crystal & space group & system & functional & remark & result \\
\hline
MoHf2Si2 & P4/mbm & - & HSE06 & - & density of states within about 0.4 eV of the Fermi level 0.257 states/eV per atom; elastic constant C11 203.8 GPa; elastic constant C12 269.0 GPa; elastic constant C13 112.2 GPa; elastic constant C33 283.1 GPa; elastic constant C44 151.1 GPa \\
La3SiC2O9F3 & Amm2 & - & HSE06 & doubtful: it includes the strain energy of another functional's geometry & energy of mixing from LaCO3F and LaSiO3F in the P-62m structure 11.51 meV/atom \\
In5Ir2 (0 0 1) surface & C2/c & 11.4 Å thin film & BEEF-vdW & - & density of states within about 0.2 eV of the Fermi level 0.398 states/eV per atom \\
InCu3Au2 (10-10) surface & P-62m & 17.0 Å thin film & optPBE-vdW & - & work function 5.0 eV \\
PbGa2V8Si & I4/mmm & - & PBEsol & doubtful: two programs disagree under PBEsol & extinction coefficient at 589 nm 3.200 \\
ULi2N2 (11-20) surface & P-3m1 & 8.6 Å thin film & PBEsol & - & work function 2.5 eV \\
V8Ir & I4/mmm & (100) surface, 17.8 Å film & r2SCAN & - & work function 4.0 eV \\
PdRh5 (1 1 0) surface & P4/mmm & 3.8 Å thin film & vdW-DF & doubtful: it includes the strain energy of another functional's geometry & surface energy 2.1 J/m2 \\
Ru2YCP (1 0 0) surface & Cmcm & 3.7 Å thin film & SevenNet-l3i5 (machine-learned potential) & - & surface energy 1.5 J/m2 \\
Hg3Cs2Se4 & C2/m & neutral antisite selenium on the mercury sublattice (SeHg) (next to 2 Se), 36 atoms per supercell, pure elements as reference & LDA & doubtful: it includes the strain energy of another functional's geometry & defect formation energy 1.1 eV \\
Mn2FeNi & P4/mmm & Ru substituting for Fe, 1 in 8 & r2SCAN & - & density of states within about 0.4 eV of the Fermi level 0.494 states/eV per atom; spin polarisation near the Fermi level 68.05 %; net spin moment of the cell 63.96 μB; largest spin moment on one atom 3.567 μB \\
Nb2Mo6CN7 & P3m1 & Bi substituting for Mo (site 2 of 6), 4.17% Bi & PBEsol & - & lattice constant a 2.878 Å; lattice constant c 22.86 Å; mean distance from the doped site to its 6 nearest neighbours 2.411 Å; change in volume per atom 1.921 % \\
CuInTe2 & I-42d & Mn substituting for Cu, 1 in 10 & SOGGA11 & doubtful: it includes the strain energy of another functional's geometry & substitution energy 0.4 eV \\
Ag5PO4Te & P4/nmm & antimony dopant on a phosphorus site (SbP), substitution level 1/4 & HSE06 & - & calculated widest gap near the Fermi level 1.122 eV; calculated gap between filled and empty levels 1.122 eV \\
Y2H2ClI3 & P3m1 & neutral missing hydrogen atom (VH) (site 1 of 2), 32-atom supercell & r²SCAN+D3(BJ) & - & net spin moment of the cell 1 μB; largest spin moment on one atom 0.084 μB \\
NiRu2Mo3 & P-6m2 & - & PBEsol & - & bulk modulus 282 GPa \\